- NiLaSb2 (space group #129), Al(Ni), 25% Al substitution: PBEsol+DMFT max. long-lived d moment (PM state) 0.066 μ_B, largest instantaneous d-shell moment m_inst 0.949 μ_B
- Ni7Pd (space group #123): PBEsol+DMFT max. long-lived d moment (PM state) 0.398 μ_B, largest instantaneous d-shell moment m_inst 1.050 μ_B
- Ti2CaO4 (space group #63): PBEsol+DMFT max. long-lived d moment (PM state) 0.222 μ_B, largest instantaneous d-shell moment m_inst 1.335 μ_B
- MgCdCuZn3O6 (space group P3): PBEsol+DMFT max. long-lived d moment (PM state) 0.945 μ_B, largest instantaneous d-shell moment m_inst 0.976 μ_B
- SnFe3 (space group #194): PBEsol+DMFT max. long-lived d moment (PM state) 1.646 μ_B, largest instantaneous d-shell moment m_inst 2.249 μ_B
- RhSrNaF6 (space group #149): PBEsol+DMFT max. long-lived d moment (PM state) 0.000 μ_B, largest instantaneous d-shell moment m_inst 0.780 μ_B
- BiMnS2Br (space group #12): PBEsol+DMFT (remark: not the ground state) max. long-lived d moment (PM state) 4.845 μ_B, largest instantaneous d-shell moment m_inst 4.861 μ_B
- CrScO4 (space group #141), (110) facet, 4.8 Å thick layer: PBEsol+DMFT max. long-lived d moment (PM state) 0.944 μ_B, largest instantaneous d-shell moment m_inst 1.772 μ_B, quasiparticle mass renormalization 3.240
- ZnPd2Fe (space group #123): PBEsol+DMFT max. long-lived d moment (PM state) 2.805 μ_B, largest instantaneous d-shell moment m_inst 2.928 μ_B
- Mn4VHf (space group #216), neutral Vac(Hf), 24-atom host supercell: PBEsol+DMFT max. long-lived d moment (PM state) 1.376 μ_B, largest instantaneous d-shell moment m_inst 2.466 μ_B
- AgPdF4 (space group #12): PBEsol+DMFT max. long-lived d moment (PM state) 1.573 μ_B, largest instantaneous d-shell moment m_inst 1.716 μ_B
- VSn2S4Se2 (space group C2/m), sheet, 1 layer: PBEsol+DMFT max. long-lived d moment (PM state) 1.191 μ_B, largest instantaneous d-shell moment m_inst 1.941 μ_B, quasiparticle mass renormalization 2.021